Computed values

ordered Al0.875Ga0.125As (Pm) by PBE+D4 => calculated smallest direct gap 1.485 eV
MgSc2O4 (Fd-3m) by PBE => calculated smallest direct gap 3.944 eV
phosphorus triiodide (PI3) (P63) by HSE06@PBE => calculated smallest direct gap 2.773 eV
AlIn2O6Sc (R3), [1-100] axis strained uniaxially by +3% by PBEsol => calculated smallest direct gap 2.450 eV
GeHfN8Si2Sn2 (Pm) by r2SCAN => calculated smallest direct gap 2.106 eV
Mg3SSe5Zn3 (Cm), (001)-plane biaxial strain: +2.25%, cell clamped out of plane by r2SCAN => calculated smallest direct gap 2.053 eV
Ag5Cl2PS4 (Amm2) by LAK => calculated smallest direct gap 2.324 eV
Ge2N2O (Cmc21), using the Ti2N2O cell parameters by HSE06 => calculated smallest direct gap 2.735 eV
GeN4Si2 (Imma) by PBE0@PBE => calculated smallest direct gap 3.861 eV
Al2BGaN4 (P-6m2), 4 GPa by PBE+D3(BJ) => calculated smallest direct gap 2.109 eV
MgO6Si2Zn (R3) by HSE06@PBE => calculated smallest direct gap 6.762 eV
Al3BN6Sc2 (P3m1) by HSE06 => calculated smallest direct gap 3.675 eV